Simulation summary

Formula; Symmetry; Functional; Result
Mg2Pd4AuTe; R-3m; DFT (r2SCAN); density of states at the Fermi level with spin-orbit coupling 0.29 per eV per atom
KAg2ReBr8; P-1; r2SCAN+rVV10; "calculated Eg (direct) 0.15 eV; calculated band gap with SOC 0.08 eV"